Computed values

Calculations on Ga3Rh4Sc (R-3m, #166) with SCAN+rVV10 yield an electronic density of states near the Fermi level (within about 0.4 eV) of 0.311 states/eV per atom.

Calculations on K substituting for Ba (next to 4 Cl and 2 Si) in Ba4SiCl4 (C2/m) (1 in 12) with DFT (r2SCAN) (remark: doubtful) yield a ΔE_sub of 1.08 eV.

Calculations on a PtCoW2(100) slab (I4/mmm, #139) (9.4 Å slab) with EAM (force field) yield an E_surf of 2.45 J m⁻².

With mBEEF, we obtain for an AlIn2La6(10-10) slab (P-62m, #189) (21.9 Å slab) an electronic density of states near the Fermi level (within about 0.2 eV) of 1.357 states/eV per atom.

Calculations on a RhIrFeSc(110) slab (F-43m, #216) (8.7 Å slab) with BLYP yield a magnetic moment of 0.97 Bohr magnetons per atom.

With TASK, we obtain for Al4Ga2N3P3 (Cm, #8) a theoretical largest energy gap near the Fermi level of 1.141 eV and a theoretical energy separation between the highest filled and lowest empty states of 1.141 eV.

With DFT (r2SCAN), we obtain for Ta substituting for Nb in MgNb2Ir2 (P4/mbm) (1 in 12) an electronic density of states near the Fermi level (within about 0.4 eV) of 0.587 states/eV per atom.

Calculations on a Ga2InAsSb2(100) slab (Imm2, #44) (8.6 Å slab) with HISS yield a theoretical energy band gap of 1.59 eV.

With TM, we obtain for the point defect V_S^{0} (site 3 of 4) in SnTi2TaS8 (C2/m, #12) (relative to the pure elements, supercell of 24 atoms) (remark: doubtful: it includes the strain energy of another functional's geometry) a defect formation enthalpy ΔHf of 1.92 eV.

With DFT (r2SCAN), we obtain for the point defect In_Rh^{0} in InZnRhSr (R3m, #160) (relative to the pure elements, supercell of 32 atoms) (remark: doubtful) a defect formation enthalpy ΔHf of 0.72 eV.

Calculations on the point defect Ti_Ta in D022 Pd3Ta (I4/mmm, #139) (substituted fraction x = 1/9) with hybrid DFT (HSE06) yield an electronic density of states near the Fermi level (within about 0.4 eV) of 0.282 states/eV per atom.

Calculations on a ZnCuPd3(010) slab (Cmcm, #63) (8.3 Å slab) with hybrid DFT (HSE06) yield an electronic density of states near the Fermi level (within about 0.2 eV) of 0.333 states/eV per atom.

Calculations on the point defect Cu_Al in NiAs-type aluminum arsenide (P63/mmc, #194) (16.7% Cu doping) with DFT-PBEsol yield an electronic density of states near the Fermi level (within about 0.4 eV) of 0.379 states/eV per atom.

Calculations on Au substituting for Ge in FeGe2 (I4/mcm) (1 in 16) with DFT-PBEsol yield an electronic density of states near the Fermi level (within about 0.4 eV) of 0.545 states/eV per atom, a spin polarization near EF of -26.05 % and a maximum local spin moment of 1.320 μB.

Calculations on the point defect Cu_Co in Ga6CoBa (P4/mmm, #123) (substituted fraction x = 1/4) with r2SCAN+rVV10 yield a ΔE_sub of -0.47 eV.

Calculations on a Sn6Co4Y(001) slab (I-42m, #121) (4.6 Å slab) with DFT-PBEsol yield an electronic density of states near the Fermi level (within about 0.2 eV) of 0.684 states/eV per atom.

With r2SCAN+rVV10, we obtain for an InAuNi2Sb(11-20) slab (P3m1, #156) (4.2 Å slab) an E_surf of 1.19 J m⁻².

With r2SCAN+rVV10, we obtain for the point defect V_Lu^{0} in Cu2LuO4 (I41/a, #88) (relative to the pure elements, supercell of 28 atoms) (remark: doubtful: it includes the strain energy of another functional's geometry) a defect formation enthalpy ΔHf of 11.81 eV.

With MACE-MPA-0 (machine-learned potential), we obtain for the point defect Li_Cd (site 7 of 7) in Cd7Se5Te2 (R3m, #160) (substituted fraction x = 1/21) a ΔE_sub of -0.75 eV.

Calculations on Al2Cu2Co (I4mm, #107) with MACE-MPA-0 (machine-learned potential) yield a heat of formation of -0.24 eV atom⁻¹.

Calculations on a thin film exposing the (110) face of MoWNb (thickness ≈ 8 Å, indexed as {10-10} in the underlying hexagonal cell, Co substituted for the outermost W) with DFT (r2SCAN) yield an electronic density of states near the Fermi level (within about 0.2 eV) of 0.914 states/eV per atom.

With HISS, we obtain for a thin film exposing the (100) face of Zn3Au2Sc2 (around 9 Å in thickness, indices relative to the ordered structure's axes, outermost Au exchanged for Ag) an electronic density of states near the Fermi level (within about 0.2 eV) of 0.457 states/eV per atom.

With hybrid DFT (HSE06), we obtain for a CuAg3(100) slab (P4/nmm, #129) (8.5 Å slab) a WF of 4.13 eV.

Calculations on the point defect P_i^{0} in Al5InP6 (C222, #21) (relative to the pure elements, supercell of 24 atoms) with DFT (LDA) (remark: doubtful: it includes the strain energy of another functional's geometry) yield a defect formation enthalpy ΔHf of 2.88 eV.